Calculated properties

- Nb2Mo5W in I4/mmm: LDA (remark: doubtful: it includes the strain energy of another functional's geometry) energy of mixing from NbW3 and NbMo3 in the P4/mmm structure -10.95 meV/atom